Computed values

CdAl2SnN4 in Pmn21 was studied in r2SCAN+rVV10, where its shear modulus G equals 82 GPa and its tensile modulus equals 213 GPa.
GaVO4 in P21/c was studied in HSE, where its computed minimum direct band gap equals 5.07 eV.
Within HSE06, with r2SCAN's spin-orbit correction, Si11As4 in F-43m, no. 216 (wavelength: 850, thickness: 600, diameter: 5, bias: 1.2, gap: HSE06, bands: hse06) is found to have a computed absorber energy bandgap (Eg) in the photodiode of 1.04 eV.
half-Heusler NiTiGe (temperature: 300, grain: 20) was studied in r2SCAN+rVV10, where its phonon thermal conductivity along the c axis at 300 K from r2SCAN Boltzmann transport calculations equals 26.83 W m-1 K-1.
Mo4Na3O12 in Im-3, no. 204 was studied in r²SCAN, where its minimum plasma frequency over polarization directions equals 4.84 eV, its ratio of the two largest principal plasma energies (smaller/larger) equals 1, its solar absorptivity of a planar surface equals 41 %, its light transmittance τv of a layer of thickness 10 nm under daylight illumination equals 97 %, its quasi-static Q_LSPR (−ε1/ε2) at 633 nm equals 1.20 and its 633 nm reflectivity equals 51 %.
Within AMSET without the carriers' screening of phonons (r2SCAN's bands fitted to HSE06's, with spin-orbit coupling), AlInHgTe4 in I-4, no. 82 (temperature: 600, bands: hse06, carriers: holes, doping: 19) is found to have a μp at 600 K from AMSET of 38 cm²/Vs, a hole mobility μh at 600 K along the second-highest-mobility axis (AMSET) of 43 cm²/Vs, a fraction of hole scattering due to polar phonons in the pure crystal at 600 K of 95 %, a 1/τ_POP (holes, pure crystal, 600 K) of 109.4 per ps, a hole mobility at p = 10¹⁹ cm⁻³ and 600 K (AMSET) of 29 cm²/Vs and a p-type conductivity at p = 10¹⁹ cm⁻³ and 600 K (AMSET) of 47 S/cm.
WHf6O6N6 in R-3, no. 148 was studied in r²SCAN, where its computed VBM–CBM gap equals 2.02 eV.
Experimentally, InTe (I4/mcm) has a density of 6.29 g/cm³ (298 K). Within r2SCAN+rVV10, InTe in Fm-3m is found to have a density ρ of 6.79 g cm⁻³, a formation energy with respect to competing phases of 48 meV per atom, a cohesive energy of 2.97 eV atom⁻¹ and an electronic density of states at the Fermi level N(EF) of 0.45 per eV per atom.
Within r2SCAN+rVV10, WGa2MgO4Se2 in P3m1, no. 156 is found to have a magnetic moment of 0.00 μ_B/atom.
Experiment gives GeSe (Pnma) a refractive index of 4.25 (at 589 nm). rhombohedral germanium selenide in R3m, no. 160 was studied in HSE06, on the structure from r2SCAN+rVV10, of the electrons alone, at long wavelengths, where its birefringence at the HSE06 level equals 0.249 and its n (HSE06) equals 4.683.
Within r²SCAN, Be2Hf2C3 in R-3m, no. 166 is found to have a shear modulus G of 207 GPa and a tensile modulus of 478 GPa.
Within r2SCAN+rVV10, In3ScNa2Te6 in R-3m, no. 166 is found to have an atomic volume of 29.3 Å³ per atom.
A (10-14)-oriented surface of Ti4Ag2O9 in P-3c1, no. 165 was studied in r²SCAN, where its surface energy per unit area equals 0.91 J/m².
Nb2Fe2SnTe in P-4m2 was studied in r2SCAN+rVV10, where its formation enthalpy equals -0.16 eV atom⁻¹.
Ga4SiO8 in C2/m was studied in r²SCAN, where its r2SCAN-calculated ε_inf equals 3.47.
Zr3AlB5 in R32 was studied in r²SCAN, where its magnetic moment equals 0.00 μ_B/atom.
Within HSE, IrScSe3 in Pna21, no. 33 is found to have a computed minimum direct band gap of 1.20 eV.
uranium dodecaboride (UB12) in Fm-3m, no. 225 was studied in r²SCAN, where its largest atom-resolved magnetic moment equals 0.92 Bohr magnetons, its saturation magnetization equals 0.00 T, its absolute value of the spin polarization at EF equals 0.00 % and its energy change from FM to the most stable non-FM ordering equals -18 meV per magnetic atom.
As measured, CaO2 (I4/mmm) has a density of 3.23 g/cm³. Within r²SCAN, calcium peroxide (CaO2) in C2/c, no. 15 is found to have a density ρ of 3.16 g cm⁻³, a formation energy with respect to competing phases of -2 meV per atom and a cohesive energy of 4.73 eV atom⁻¹.
Within r2SCAN+rVV10, a (01-13)-oriented surface of Nd4O5Se in P-3m1, no. 164 is found to have a surface energy per unit area of 1.16 J/m².
GaIrMo in F-43m, no. 216 was studied in r2SCAN+rVV10, where its bulk modulus K equals 221 GPa.
TiWC2 in R-3m was studied in GGA-PBEsol, where its density ρ equals 10.47 g cm⁻³, its formation energy with respect to competing phases equals 107 meV per atom and its electronic density of states at the Fermi level N(EF) equals 0.18 per eV per atom.
LaIr3B2 in P6/mmm was studied in r2SCAN, from the optical spectrum, where its Drude plasma frequency equals 4.12 eV.
ordered Ta0.5Nb0.5C in P4/mmm, no. 123 was studied in r2SCAN, from the Fermi surface, where its average plasma frequency equals 7.89 eV.